Simulation summary

According to PBEsol on rescaled r²SCAN geometries, cleavage fracture on a (111) plane decorated with Pb_Ir substitutional defects in Ir (Fm-3m, cubic) (lead sheet concentration 3.91/nm², equivalent to 1 in every 4 primitive planar cells, neutral supercell, split at an interlayer distance of 2.22 Å) (remark: not checked against measurements) has a change in unrelaxed cleavage energy per Pb atom with respect to the pristine crystal of -1.82 eV, a maximum traction under rigid separation (estimated at the r2SCAN peak-traction opening) of 34.5 GPa and a relative shift of the maximum traction from the pure-crystal value, estimated at the opening of maximum traction in r2SCAN of -23.0 %.